Calculated properties

Within MACE-MPA-0 (machine-learned potential), CsAuCaTe₂ (Cmme) (remark: without LO-TO splitting) is found to have a highest Γ-point phonon frequency of 209 cm^-1.